First-principles data

LAK on r2SCAN geometries run on amorphous form of InGaZnO4, O atom (neighbours Zn at 1.89 Å (which has 4 O), Ga at 1.97 Å (6 O), In at 2.19 Å (6 O), In at 2.34 Å (7 O); 2.52 Å from the defect) at interstitial H (charge 0; as H on metal; nearest metals Zn at 1.8 Å, Zn at 2.3 Å, In at 3.2 Å, Ga at 3.2 Å and In at 3.3 Å) (remark: a learned potential made the glass; the structure isn't a minimum in HSE06; this form is never the stable one in HSE06) finished: s-projected atomic spin population (PAW sphere) = 0.004 electrons, p-orbital spin population in the atom's PAW sphere = 0.105 electrons